Calculated properties

- SiH3 adsorbed on Ru(0001): rev-vdW-DF2 adsorbate net charge from Bader charge analysis 0.23 e, ΔΦ upon adsorption (1 adsorbate per 1.02 nm²) -0.25 eV, ω_max of the adsorbate (harmonic) 2140 cm-1
- adsorbed BC on Si-terminated tetragonal WSi2(112): rev-vdW-DF2 adsorbate net charge from Bader charge analysis -2.20 e, ΔΦ upon adsorption (1 adsorbate per 1.24 nm²) 0.01 eV, ω_max of the adsorbate (harmonic) 1207 cm-1
- CHC* on the Ni-terminated δ-Ni2Si(100) surface (axes b < a < c): rev-vdW-DF2 adsorbate net charge from Bader charge analysis -0.49 e, ΔΦ upon adsorption (1 adsorbate per 1.05 nm²) -0.07 eV, ω_max of the adsorbate (harmonic) 3192 cm-1
- Hf(NMe2)4 adsorbed on a free monolayer of MoS2, with one top S in 16 missing, non-dissociative adsorption, θ = 0.72 nm⁻²: r2SCAN+rVV10 (remark: the gap nearly closes, so it's sensitive to the cell and method) Q_Bader(adsorbate), net 0.09 e, vacuum-level change caused by the adsorbate -0.34 eV
- SiCl4 on β-Si3N4(0001) with 6.0 F and 6.0 NH per nm², non-dissociative adsorption, θ = 0.67 nm⁻²: r2SCAN+rVV10 Q_Bader(adsorbate), net 0.03 e, vacuum-level change caused by the adsorbate -0.06 eV
- NH2 adsorbed on Mo(110) precovered with 1.7 PhEt per nm², 1.75 nm² cell, PhEt: ethylbenzene: rev-vdW-DF2 (remark: the search may have missed a lower arrangement of the layer) adsorbate net charge from Bader charge analysis -0.53 e, Δφ on adsorption -0.10 eV, ω_max of the adsorbate (harmonic) 3404 cm-1
- cyclo[C(CH2CH3)CH2CH2CHCH] adsorbed on Al-terminated RuAl(100): rev-vdW-DF2 adsorbate net charge from Bader charge analysis -0.86 e, ΔΦ upon adsorption (1 adsorbate per 1.07 nm²) -0.16 eV, ω_max of the adsorbate (harmonic) 3069 cm-1
- atomic F adsorbed on GaN(10-10), with one F on each top Ga and one H on each top N, coverage 1.01 per nm²: r2SCAN+rVV10 (remark: the program warned about an electronic state; a self-trapped state could be lower; the gap nearly closes, so it's sensitive to the cell and method) Q_Bader(adsorbate), net -0.75 e, vacuum-level change caused by the adsorbate 0.40 eV, adsorbate magnetic moment, Hirshfeld spin analysis, magnitude 0.00 μB
- bis(1-dimethylamino-2-methyl-2-propoxo)nickel adsorbed on hydroxylated α-Al2O3(0001), with 15.3 bridging OH per nm², coverage 0.73 per nm², intact: r2SCAN+rVV10 Q_Bader(adsorbate), net 0.01 e, vacuum-level change caused by the adsorbate -0.16 eV
- CH3CH(CH3)OH adsorbed on Rh(111) precovered with 9.9 CO per nm², 1.01 nm² cell: rev-vdW-DF2 adsorbate net charge from Bader charge analysis 0.17 e, Δφ on adsorption -0.95 eV, ω_max of the adsorbate (harmonic) 3530 cm-1
- SiMe2(NMe2)2 adsorbed on bare C54-TiSi2(001), non-dissociative adsorption, θ = 0.64 nm⁻²: r2SCAN+rVV10 (remark: the thin slab distorts; the surface is metastable, as it has a lower form) Q_Bader(adsorbate), net -0.10 e, ΔΦ -0.89 eV
- pyridine adsorbed on hydroxylated bixbyite Y2O3(111), with 3.1 bridging OH per nm², non-dissociative adsorption, θ = 0.52 nm⁻²: r2SCAN+rVV10 Q_Bader(adsorbate), net -0.03 e, vacuum-level change caused by the adsorbate -0.27 eV
- H2S adsorbed on bare Pd(111), coverage 0.95 per nm², intact: r2SCAN+rVV10 Q_Bader(adsorbate), net 0.20 e, ΔΦ -0.63 eV
- SiH3 on Ir(111) with one fcc-hollow O per four surface Ir atoms in a (2×2) arrangement, non-dissociative adsorption, θ = 0.98 nm⁻²: r2SCAN+rVV10 (remark: at best metastable, as a reacted form is lower in r2SCAN+rVV10) Q_Bader(adsorbate), net 0.52 e, ΔΦ 0.06 eV, adsorbate magnetic moment, Hirshfeld spin analysis, magnitude 0.00 μB
- adsorbed COOH on Si-terminated tetragonal MoSi2(112): rev-vdW-DF2 adsorbate net charge from Bader charge analysis -0.84 e, ΔΦ upon adsorption (1 adsorbate per 1.24 nm²) 0.14 eV, ω_max of the adsorbate (harmonic) 3035 cm-1
- Mo(CO)6 on amorphous SiO2 bearing 4.1 nm⁻² F, non-dissociative adsorption, θ = 0.69 nm⁻²: r2SCAN+rVV10 (remark: one small patch, and a learned potential made the glass; the surface is metastable, as it has a lower form) Q_Bader(adsorbate), net 0.00 e, vacuum-level change caused by the adsorbate -0.06 eV
- HCl adsorbed on fluorinated rutile TiO2(110), with 5.2 terminal F and 5.2 bridging F per nm², coverage 0.87 per nm², intact: r2SCAN+rVV10 (remark: the surface is metastable, as it has a lower form) Q_Bader(adsorbate), net 0.02 e, vacuum-level change caused by the adsorbate 0.19 eV
- H2O at the mono-Cl-terminated Ge(111) surface, one Cl per topmost Ge, non-dissociative adsorption, θ = 0.80 nm⁻²: r2SCAN+rVV10 Q_Bader(adsorbate), net -0.01 e, vacuum-level change caused by the adsorbate 0.14 eV
- adsorbate cyclo[CH2CH2CHCHCH] on a TiN(100) slab with N and Ti both in the terminating layer: rev-vdW-DF2 adsorbate net charge from Bader charge analysis -0.56 e, ΔΦ upon adsorption (1 adsorbate per 1.07 nm²) 0.12 eV, ω_max of the adsorbate (harmonic) 3094 cm-1
- SiHMe3 adsorbed on Si(100)-(2×1), with one NH2 and one H on each dimer, and every NH2 on the same side of the row, non-dissociative adsorption, θ = 0.85 nm⁻²: r2SCAN+rVV10 Q_Bader(adsorbate), net -0.01 e, vacuum-level change caused by the adsorbate -0.14 eV
- CH3CH(CH3)NC(CH3)N* on Cu(111): rev-vdW-DF2 adsorbate net charge from Bader charge analysis -0.83 e, ΔΦ upon adsorption (1 adsorbate per 0.9 nm²) -1.08 eV, ω_max of the adsorbate (harmonic) 3053 cm-1
- CH2CHCHC adsorbate on the aluminum-terminated (001) face of θ-CuAl2: rev-vdW-DF2 adsorbate net charge from Bader charge analysis -2.64 e, ΔΦ upon adsorption (1 adsorbate per 1.46 nm²) -0.01 eV, ω_max of the adsorbate (harmonic) 3048 cm-1
- HBr on bare C-type (bixbyite) In2O3(111), non-dissociative adsorption, θ = 0.56 nm⁻²: r2SCAN+rVV10 (remark: at best metastable, as a reacted form is lower in r2SCAN+rVV10) Q_Bader(adsorbate), net 0.03 e, vacuum-level change caused by the adsorbate -0.19 eV
- CHCCCHCHC adsorbed on Al/Ir-terminated IrAl(110): rev-vdW-DF2 adsorbate net charge from Bader charge analysis -1.95 e, ΔΦ upon adsorption (1 adsorbate per 1.02 nm²) -0.92 eV, ω_max of the adsorbate (harmonic) 3079 cm-1
- atomic F adsorbed on bare 4H-SiC(11-20), 0.93 adsorbates per nm²: r2SCAN+rVV10 Q_Bader(adsorbate), net -0.88 e, vacuum-level change caused by the adsorbate 0.16 eV, adsorbate magnetic moment, Hirshfeld spin analysis, magnitude 0.00 μB
- Ta(N(CH3)2)3(NH) adsorbed on N-terminated ε-TaN(10-11): rev-vdW-DF2 adsorbate net charge from Bader charge analysis -0.49 e, ΔΦ upon adsorption (1 adsorbate per 1.96 nm²) -0.62 eV, ω_max of the adsorbate (harmonic) 3346 cm-1
- clean NiAl(110) with adsorbed Ni(CO)4, non-dissociative adsorption, θ = 1.08 nm⁻²: r2SCAN+rVV10 (remark: partly dissociated, with a bond stretched by over 18%; at best metastable, as a reacted form is lower in r2SCAN+rVV10) Q_Bader(adsorbate), net -0.93 e, ΔΦ 0.18 eV
- CH2CH adsorbed on CoSi(100) exposing both Co and Si atoms: rev-vdW-DF2 adsorbate net charge from Bader charge analysis -0.84 e, ΔΦ upon adsorption (1 adsorbate per 1.17 nm²) -0.13 eV, ω_max of the adsorbate (harmonic) 3085 cm-1
- SiMe3(NHSiMe3) adsorbed on bare amorphous InGaZnO4, non-dissociative adsorption, θ = 0.86 nm⁻²: r2SCAN+rVV10 (remark: one small patch, and a learned potential made the glass; a bond of the surface opens) Q_Bader(adsorbate), net 0.19 e, vacuum-level change caused by the adsorbate -1.11 eV
- NF3 over hydroxylated h-La2O3(0001) (hexagonal, 10.0 OH per nm²), non-dissociative adsorption, θ = 0.83 nm⁻²: r2SCAN+rVV10 (remark: one of several forms of this termination; the surface is metastable, as it has a lower form; at best metastable, as a reacted form is lower in r2SCAN+rVV10) Q_Bader(adsorbate), net -0.04 e, vacuum-level change caused by the adsorbate 0.05 eV
- HexSH adsorbed on diamond(100)-(2×1), with one H on each dimer atom, non-dissociative adsorption, θ = 0.99 nm⁻²: r2SCAN+rVV10 Q_Bader(adsorbate), net -0.01 e, vacuum-level change caused by the adsorbate 0.06 eV
- MoCl5 adsorbed on amorphous HfO2 with 6.7 OH per nm², coverage 0.84 per nm², intact: r2SCAN+rVV10 (remark: one small patch, and a learned potential made the glass; a bond of the surface opens) Q_Bader(adsorbate), net -0.57 e, vacuum-level change caused by the adsorbate 0.88 eV, adsorbate magnetic moment, Hirshfeld spin analysis, magnitude 1.03 μB